Co₂SrSb₂ (I4/mmm), (101) face, t_film = 4.0 Å; MACE-MPA-0 (machine-learned potential); surface energy γ: 0.7 J m-2
Sc₄AsSe₄ (I4/m), (110) face, t_film = 18.0 Å; PBEsol; surface energy γ: 1.0 J m-2
VPt2Pd6 (Fmmm), (100) surface, 7.7 Å film; PET-OMat-S (machine-learned potential); surface energy γ: 1.7 J m-2
Cu₄Pt₂Co (Immm), (100) face, t_film = 5.3 Å; PBEsol; surface energy γ: 2.1 J m-2
RhNaRb₂Br₆ (P-3m1), (10-10) face, t_film = 12.7 Å; r2SCAN+SOC (remark: doubtful: it includes the strain energy of another functional's geometry); surface energy γ: 0.1 J m-2
Sc₃Se₂S (Immm), (100) face, t_film = 9.4 Å; HSE06 (remark: doubtful: it includes the strain energy of another functional's geometry); surface energy γ: 0.9 J m-2
Sn₂RhLa (Cmcm), (001) face, t_film = 6.9 Å; r²SCAN; surface energy γ: 1.0 J m-2
Pt₈Zr (I4/mmm), (110) face, t_film = 11.9 Å; SevenNet-0 (machine-learned potential); surface energy γ: 1.3 J m-2
Al₆NiTi (C2/m), (010) face, t_film = 9.8 Å; LDA (remark: doubtful: it includes the strain energy of another functional's geometry); surface energy γ: 1.6 J m-2
Zn₄Ag (C2/m), (001) face, t_film = 16.5 Å; HSE06 (remark: doubtful: it includes the strain energy of another functional's geometry); surface energy γ: 0.9 J m-2
Hf4MoPd3 (P4/mmm), (110) surface, 11.5 Å film; PBEsol; surface energy γ: 1.9 J m-2
Y2ZrRh3 (P-3m1), (10-10) surface, 12.2 Å film; PBEsol; surface energy γ: 1.5 J m-2